First-principles data

DFT (PBEsol) run on W2O3Se3 [Cmmm], in the unit cell of W2O3S3 finished: mean distance to the nearest neighbour = 2.051 Å, mean distance from the Se site to its 2 nearest neighbours = 2.364 Å
r2SCAN meta-GGA run on HfTiZr2O8 [I-42m], +2.25% biaxial strain in the (001) plane, other dimensions held finished: mean distance to the nearest neighbour = 2.003 Å, shortest distance from Zr to its first shell of neighbours = 2.081 Å, longest distance from Zr to its first shell of neighbours = 2.081 Å
DFT (PBEsol) run on AlInSc2N4 [R3m], biaxially strained by +1.5% in the (0001) plane, cell otherwise fixed finished: mean distance to the nearest neighbour = 2.208 Å, shortest distance from Sc to its first shell of neighbours = 2.228 Å, longest distance from Sc to its first shell of neighbours = 2.255 Å
DFT (PBEsol) run on InBiAsSb [R3m], in the unit cell of BiAlAsSb finished: mean distance to the nearest neighbour = 2.870 Å, mean distance from the In site to its 6 nearest neighbours = 2.969 Å